| Compound | Symmetry | Case | Functional | Remark | Result |
|---|---|---|---|---|---|
| electron-impact fragmentation of TeF5 gas into the cation TeF4⁺ and the atomic anion F⁻ | - | - | CCSD(T)//ωB97X-D3(BJ) | not checked against measurements | thermodynamic threshold energy at 0 K 10.60 eV |
| splitting of surface-bound NO into adsorbed nitrogen and oxygen atoms on Ru(10-15) | - | - | rev-vdW-DF2 | - | breaking N-O bond distance at the TS 1.55 Å; magnitude of the TS imaginary frequency with the slab atoms held fixed 391 cm-1; net Bader charge of the adsorbate at the transition state -1.19 e; zero-point energy correction to the forward activation energy -0.03 eV |
| intermediate in the aqueous cleavage of the Si-C bond of Si(OH)3-CH2OH (a cluster model of a low-k film, as made or after a plasma) by water | - | 3 further explicit waters, in pure water, associative path; at this point: adduct | ωB97M-V/SMD//B3LYP-D4 | - | Wiberg bond index of the Si–C bond to the leaving group 0.71; intrinsic atomic orbital (IAO) charge on the Si center 1.76 e; intrinsic atomic orbital (IAO) charge of the departing carbon -0.48 e |
| ZrSi2 | Cmcm | off-center Pt on Zr's site | r2SCAN | not checked against measurements | relative formation energy of Pt (most stable site = 0) under extreme Zr-rich conditions, at which a native defect forms at no energy cost 3.91 eV; relative formation energy of Pt (most stable site = 0) under extreme Si-rich conditions, at which a native defect forms at no energy cost 0.00 eV; ΔE_f relative to the most stable Pt site (midpoint chemical potentials) 1.56 eV |
| isolated neutral He–Cr atom pair | - | lowest-energy state found, with respect to the isolated atoms | scalar-relativistic ωB97M-V | not checked against measurements | energy relative to the separated atoms at R = 0.05 Å 9666.8 eV; energy relative to the separated atoms at R = 0.07 Å 6129.8 eV; energy relative to the separated atoms at R = 0.1 Å 3634.5 eV; energy relative to the separated atoms at R = 0.125 Å 2567.6 eV; energy relative to the separated atoms at R = 0.15 Å 1909.5 eV; energy relative to the separated atoms at R = 0.2 Å 1154.7 eV |
| gaseous Y(SiH3)Cl2 | - | name: dichloro(silyl)yttrium | ωB97X-D3(BJ) | - | Hirshfeld charge on Y 0.83 e; Hirshfeld charge of the silyl group -0.25 e; Hirshfeld partial charge on each chlorine atom -0.29 e |
| amorphous In2O3 (a-In2O3) | - | In atom (bonded to 5 O; to 6 O without the defect; 2.33 Å from the defect) at an O vacancy (charge +2; the missing O was bonded to 3 In; nearest metals In at 2.1 Å, In at 2.1 Å, In at 2.3 Å, In at 3.5 Å and In at 3.6 Å) | r2SCAN | such values missed their lab check, which had only other elements; a learned potential made the glass; includes a lasting rearrangement of the glass | ¹¹⁵In quadrupolar coupling constant C_Q 119 MHz; η_Q 0.61 |
| tetragonal polymorph of HfO2 (P42/nmc) with 12.5% of its cation sites taken by Ga and 12.5% by Nb | - | cell and ions relaxed to zero stress, single Hf24Ga4Nb4O64 SQS cell | PBEsol | not checked against measurements; the tetragonal cell is distorted, and is tetragonal only on average; the cell is held, and may deform if free | mean high-frequency relative permittivity 5.27 |